compound & space group & case & functional & VBM depth below vacuum [eV] \\
\hline
monoclinic P2Se3 & P2_1/c & ultrathin sheet, 3L & hybrid DFT (HSE06) & 5.79 \\